First-principles data

compound  space group  functional  calculated DD-RSH-CAM direct–fundamental gap difference Eg,dir − Eg [eV]
Na₄IBr₃  Pm3̄m  DD-RSH-CAM with spin-orbit coupling  0.00
Li2MgO2  P-3m1  DD-RSH-CAM  0.00
Li₂MgH₄  Pbam  DD-RSH-CAM  0.63
LiAg₂IBr₂  I4̄m2  DD-RSH-CAM with spin-orbit coupling  0.00
NaSH  P6₃mc  DD-RSH-CAM  0.00
PbBr₂  Fm3̄m  DD-RSH-CAM with spin-orbit coupling  0.81
Cs₃BiCl₆  Fm3̄m  DD-RSH-CAM with spin-orbit coupling  0.00
LiCd₂Br₂Cl₃  P3m1  DD-RSH-CAM with spin-orbit coupling  0.00
BaP₂O₆  P1  DD-RSH-CAM with spin-orbit coupling  0.00
CaZnPF  P4/nmm  DD-RSH-CAM with spin-orbit coupling  0.00
rhombohedral LaGaO₃  R3̄c  DD-RSH-CAM with spin-orbit coupling  0.08
Sr₃Cd₃Sb₄  I4̄3d  DD-RSH-CAM with spin-orbit coupling  0.13